DFT results

YAgTe2 in P-421m by r2SCAN+SOC (remark: The undoped crystal's own electrons and holes change the coefficient by 10 μV/K or more up to 10¹⁸ per cm³ at 900 K, and the second set's often at heavier doping and lower temperature too. Those values hang on the gap, and on giving electrons and holes the same relaxation time. r2SCAN usually makes a gap too narrow. HSE06 gives these bands a gap of 1.38 eV) => undoped Seebeck coefficient (600 K) 144 μV/K, undoped Seebeck coefficient (900 K) 73 μV/K
YWN3 in R3c by r2SCAN+SOC => undoped Seebeck coefficient (900 K) -397 μV/K
CdInSbS in R3m by r2SCAN+SOC (remark: The undoped crystal's own electrons and holes change the coefficient by 10 μV/K or more up to 10¹⁹ per cm³ at 300 K, up to 10¹⁹ at 600 K and up to 10²⁰ at 900 K, and the second set's often at heavier doping and lower temperature too. Those values hang on the gap, and on giving electrons and holes the same relaxation time. r2SCAN usually makes a gap too narrow. HSE06 gives these bands a gap of 0.04 eV) => undoped Seebeck coefficient (300 K) 41 μV/K, undoped Seebeck coefficient (600 K) 15 μV/K, undoped Seebeck coefficient (900 K) -1 μV/K
Ge3Si13 in P1 by r2SCAN+SOC (remark: The undoped crystal's own electrons and holes change the coefficient by 10 μV/K or more up to 10¹⁹ per cm³ at 900 K, and the second set's often at heavier doping and lower temperature too. Those values hang on the gap, and on giving electrons and holes the same relaxation time. r2SCAN usually makes a gap too narrow. HSE06 gives these bands a gap of 1.07 eV) => undoped Seebeck coefficient (best conducting, 600 K) -72 μV/K, undoped Seebeck coefficient (best conducting, 900 K) -22 μV/K, undoped Seebeck coefficient (second, 600 K) -92 μV/K, undoped Seebeck coefficient (second, 900 K) -38 μV/K, undoped Seebeck coefficient (third, 600 K) -59 μV/K, undoped Seebeck coefficient (third, 900 K) 18 μV/K